1. Sc2HfGe2(100) surface [P4/mbm], film thickness 3.6 Å: r2SCAN+SOC density of states within about 0.2 eV of the Fermi level 1.254 states/eV per atom
2. Cr2AlC (chromium aluminium carbide) [R-3m], (11-20) slab, film thickness 4.2 Å: DFT-HSE06 density of states within about 0.2 eV of the Fermi level 0.240 states/eV per atom, spin polarisation near the Fermi level 0.71 %, largest spin moment on one atom 2.934 μB
3. CoNi2Al4(0001) surface [R-3m], film thickness 12.9 Å: rev-vdW-DF2 density of states within about 0.2 eV of the Fermi level 0.201 states/eV per atom
4. GaGe2Bi(110) surface [I-42d], film thickness 8.5 Å: WC density of states within about 0.2 eV of the Fermi level 0.226 states/eV per atom
5. Ti3Au4Al(100) surface [I4/mmm], film thickness 11.0 Å: DFT-PBEsol density of states within about 0.2 eV of the Fermi level 0.940 states/eV per atom, spin polarisation near the Fermi level 5.86 %, largest spin moment on one atom 0.868 μB
6. HfTiMnRh [P4mm], (110) surface, 6.5 Å film: DFT-PBEsol density of states within about 0.2 eV of the Fermi level 0.999 states/eV per atom, spin polarisation near the Fermi level -45.34 %, largest spin moment on one atom 1.916 μB
7. La3Mn2N5 [Immm]: BEEF-vdW (remark: not the ground state) density of states within about 0.2 eV of the Fermi level 0.513 states/eV per atom, spin polarisation near the Fermi level 52.83 %, largest spin moment on one atom 2.154 μB
8. BaCu2Ga5 [Immm], (010) surface, 17.7 Å film: DFT-r2SCAN density of states within about 0.2 eV of the Fermi level 0.309 states/eV per atom
9. Ti2Al [P63/mmc], (10-10) surface, 15.6 Å film: DFT-r2SCAN density of states within about 0.2 eV of the Fermi level 1.285 states/eV per atom
10. Pu2Pt(001) surface [Pnma], film thickness 18.4 Å: DFT-PBEsol density of states within about 0.2 eV of the Fermi level 4.108 states/eV per atom, spin polarisation near the Fermi level 87.88 %, largest spin moment on one atom 5.192 μB
11. Ca2RuRhO6(110) surface [C2/m], film thickness 11.9 Å: DFT-PBEsol density of states within about 0.2 eV of the Fermi level 0.619 states/eV per atom, spin polarisation near the Fermi level -9.94 %, largest spin moment on one atom 0.453 μB
12. TbScGe [I4/mmm]: DFT-PBEsol (remark: doubtful) density of states within about 0.2 eV of the Fermi level 3.344 states/eV per atom
13. Zr3Fe2Cu(110) surface [P4/mmm], film thickness 8.8 Å: r2SCAN+rVV10 density of states within about 0.2 eV of the Fermi level 0.763 states/eV per atom
14. LaZn3Al(100) surface [I4mm], film thickness 8.6 Å: vdW-DF-cx density of states within about 0.2 eV of the Fermi level 0.572 states/eV per atom
15. Np (neptunium) [P4/nmm], (100) slab, film thickness 9.1 Å: DFT-PBEsol density of states within about 0.2 eV of the Fermi level 2.834 states/eV per atom
16. BaPdAg2Ga4(10-10) surface [R-3m], film thickness 6.3 Å: vdW-DF3-opt2 density of states within about 0.2 eV of the Fermi level 0.417 states/eV per atom